Computed values

We ran r²SCAN on PaMnH6 (R-3m) and found that its mean atomic volume is 7.0 A^3/atom.
When barium molybdenum nitride (Ba2MoN3) (No. 64) is calculated with r²SCAN, the mean atomic volume is 19.7 A^3/atom.